Computed values

When a (100) film of TiSi (about 7 Å thick, with Ta for the outermost Ti) is calculated with PBEsol, the density of states within about 0.2 eV of the Fermi level is 0.691 states/eV per atom.

We ran PBEsol on a (0 0 1) slab of Sb2O3 (antimony sesquioxide) in Pccn, #56 (5.4 Å film) and found that its electron affinity is 5.42 eV.

We ran SevenNet-l3i5+D3(BJ) (machine-learned potential) on La3YO6 in Pm and found that its shear modulus (Hill average) is 26.32 GPa, its Young's modulus (Hill average) is 73.39 GPa, its Poisson's ratio (Hill average) is 0.394, its longitudinal speed of sound in a polycrystal is 4.847 km/s, its transverse speed of sound in a polycrystal is 2.027 km/s and its elastic Debye temperature is 273.2 K.

When the (10-10) surface of InAlO3 in P63/mmc (5.6 Å film) is calculated with PET-OMAD-S (machine-learned potential), the surface energy is 0.95 J/m².

We ran PBE+D3(BJ) on cubic indium mononitride (1 1 0) (8.8 Å film) and found that its electron affinity is 4.71 eV. Experiment gives InN (P63mc) an electron affinity of 5.7 eV.

When a Si substitutional on Ga (SiGa) in InGaZnO4 (indium gallium zinc oxide) in R3m, #160 (1 in 4) is calculated with r2SCAN, the substitution energy is -0.60 eV.

We ran vdW-DF-cx on a 2D sheet of WMoS3Se in Cm, #8 (1 layer) (remark: doubtful) and found that its hole mass (harmonic mean over directions) is 0.535 m_e.

We ran PBE0@PBE on SiCO4 (1 1 0) in C2221, #20 (4.4 Å film) and found that its calculated band gap is 9.08 eV.

When CdHg5S6 in Pm is calculated with SevenNet-0+D3(BJ) (machine-learned potential), the formation energy is -0.28 eV per atom.

When SnSi2S5O in P1, #1 is calculated with PBE+D3 (remark: doubtful), the hole mass (harmonic mean over directions) is 1.239 m_e.

When a 2D sheet of stage-2 lithiated graphite (LiC12) (1 layer) is calculated with PET-OMat-S (machine-learned potential) (remark: doubtful: it includes the strain energy of another functional's geometry), the formation energy is -0.14 eV per atom.

When a 2D sheet of SbGaSe2Te in C2/m, #12 (2 layers) is calculated with PBE+D3(BJ), the electron affinity is 4.69 eV.